First-principles data

Sn2RhVTe6, atomically thin sheet by r2SCAN → net magnetic moment 0.20 μB/atom